Calculated properties

Crystal	Space group	Method	Magnetic moment [μB/atom]
tetragonal Ti3NbO8	P-4m2, no. 115	PBEsol	0.07